Q: What does DFT (PBEsol) give for trigonal Ag<sub>2</sub>Cu<sub>3</sub>NiSn<sub>6</sub> (space group P3m1, trigonal)?
A: The volume is 19.3 Å³ per atom.

Q: What does vdW-DF3-opt1 give for Ti3Ni4Ge4 (space group Immm) (-0.5% biaxial strain in the (001) plane)?
A: The volume is 13.5 Å³ per atom.